Compound, Space group, Case, Method, Remark, Result
Ta2VFe3, R-3m, spins parallel, DFT (PBEsol), doubtful, magnetization M 0.35 μB per atom
Nb2MoIrO8, Imm2, -, DFT (LDA), -, electronic density of states near the Fermi level (within about 0.4 eV) 0.371 states/eV per atom; maximum local spin moment 0.004 μB